## Al2O3 (amorphous, 7.2 surface F per nm²), surface Al atom (bonded to 2 F and 2 O; 1.0 Å below the surface's top heavy atom)
HSE06 ΔSCF on r2SCAN+rVV10 geometries results
remark: its lab check passed, but had no case like this; one small patch, and a learned potential made the glass; the surface is metastable, as it has a lower form; its calibration, in a metal, may not carry over
core-level Al 2p3/2 binding energy (from the vacuum level, calibrated to one measured line): 81.20 eV

## clean NiAl(110), surface Al atom (bonded to 6 Ni and 2 Al, and to N of the adsorbate; 0.3 Å above the adsorbate-free surface's top heavy atom; one of 2 alike) beside intact adsorbed SiMe2(NMe2)2, coverage 1.08 × 10¹⁴ cm⁻²
RPBE ΔSCF on r2SCAN+rVV10 geometries results
remark: its lab check passed, but had no case like this; its calibration, in a metal, may not carry over
core-level Al 2p3/2 binding energy (from the Fermi level, calibrated to one measured line): 72.74 eV

## clean RuAl(110), surface Al atom (bonded to 6 Ru and 2 Al, and to Nb of the adsorbate; 0.3 Å below the adsorbate-free surface's top heavy atom) beside intact adsorbed NbCl5, coverage 1.00 × 10¹⁴ cm⁻²
PBEsol ΔSCF on r2SCAN+rVV10 geometries results
remark: its lab check passed, but had no case like this; its calibration, in a metal, may not carry over; at best metastable, as a reacted form is lower
core-level Al 2p3/2 binding energy (from the Fermi level, calibrated to one measured line): 71.44 eV